Simulation summary

Ge impurity in strained Si(001) under Br (ε = −1%, Δμ_Br = −0.9 eV)
functional: VASP (PBE)
clearing chemical potential: -0.919 eV
distance from a phase boundary: 0.019 eV
E_seg: -0.454 eV

Sn impurity in strained Ge(001) under Cl (ε = +1%, Δμ_Cl = −0.35 eV)
functional: our DFT code (LDA)
clearing chemical potential: -0.902 eV
average surface stress τ_avg: 0.0379 N/m
distance from a phase boundary: 0.21 eV
E_seg: -0.200 eV